At the DFT-r2SCAN level, SrZnAsH (P4/nmm) shows a mass density of 5.03 g/cc, a ΔE vs. competing phases of 64 meV/atom and a cohesion energy of 2.90 eV/atom.

According to DFT-r2SCAN, a (100) slab of Al2O4Pb (Ama2, #40) has a surface formation energy of 1.07 J/m2.

According to DFT-r2SCAN, HfSi2Ta3 (Fmm2, #42) has an average formation energy E_f for a vacancy set of 2.65 eV.

At the r2SCAN+rVV10 level, K2Mg6NaO12RbSn2 (C2/m, #12) shows a net magnetization of 0.00 μB/atom.

At the DD-RSH-CAM with spin-orbit coupling level, Sr2Mg3Se5 (R-3m) shows a calculated DD-RSH-CAM minimum direct gap minus fundamental gap of 0.12 eV.

At the r2SCAN+D4 level, CLu2Y (P-3m1, #164) shows an elastic shear modulus of 39 GPa and an E of 97 GPa.

At the DFT-r2SCAN level, a (210) slab of Bi2Ge2O7 (Fd-3m, #227) shows a surface formation energy of 0.75 J/m2.

According to r2SCAN+rVV10, Ag2Cl2FKSi2Sr4 (R-3m, #166) has a net magnetization of 0.00 μB/atom.

According to DFT-r2SCAN, the (01-18) surface of Ni2Cu3Al3 (R-3m) (remark: on (01−18), next to Cu and Ni) has a DFT-r2SCAN energy of side-by-side H2 dissociation products of -0.69 eV.

At the DFT-r2SCAN level, AlB2GaO6 (R-3, #148) shows a mass density of 4.32 g/cc, a ΔE vs. competing phases of -1 meV/atom and a cohesion energy of 6.21 eV/atom.

At the DFT-r2SCAN level, Cs2RbAl3Si3 (P63/mcm) shows an incompressibility of 33 GPa.

At the r2SCAN+rVV10 level, the (111) surface of Cs2AgNdCl6 (Fm-3m) shows a surface formation energy of 0.29 J/m2.

At the DFT-r2SCAN level, La4Ni7Ru5Sr2 (C2/m, #12) shows a mass density of 8.70 g/cc, a ΔE vs. competing phases of 82 meV/atom, a cohesion energy of 4.74 eV/atom and an electronic density of states at the Fermi level N(EF) of 0.64 per eV per atom.

According to DFT-r2SCAN, N12P6SZn4 (I-43m, #217) has an atomic volume of 11.9 Å³ per atom.

According to DFT-r2SCAN, a (111) slab of CuNi2Si (P4/mmm, #123) (ISPIN = 1) has a surface formation energy of 1.75 J/m2.

According to DFT-r2SCAN, Ti2N (P-3m1) (remark: the magnetic order is undecided) has a net magnetization of 0.15 μB/atom.

At the DFT-r2SCAN level, PrRu2Si2 (I4/mmm, #139) (elements: metals) shows a formation energy of the most stable exchange antisite pair of 3.82 eV.

At the DFT-r2SCAN level, MoO6Sr3 (P1, #1) shows an elastic shear modulus of 44 GPa and an E of 115 GPa.

At the DFT-r2SCAN level, a (10-14) slab of N11Nb4Ta8 (R-3m, #166) shows a vacuum work function of 4.85 eV.

At the r2SCAN+D4 level, a (110) slab of BiH2LiO4 (C2/c, #15) shows a surface formation energy of 0.53 J/m2.

According to DFT-r2SCAN, CaGa3NiY (I-4m2, #119) has a mass density of 5.38 g/cc, a ΔE vs. competing phases of 14 meV/atom, a cohesion energy of 3.87 eV/atom and an electronic density of states at the Fermi level N(EF) of 0.52 per eV per atom.

At the DFT-r2SCAN level, a (010) slab of BeF4Sr (P2_1/c, #14) shows a VBM depth below vacuum of 8.98 eV.

At the r2SCAN+rVV10 level, ordered Hg0.25Zn0.75Te (Pmc2_1, #26) shows a mass density of 6.35 g/cc, a ΔE vs. competing phases of 15 meV/atom and a cohesion energy of 2.40 eV/atom.

At the DFT-r2SCAN level, AlOsRu6Ti6 (R-3, #148) shows an elastic shear modulus of 121 GPa and an E of 310 GPa.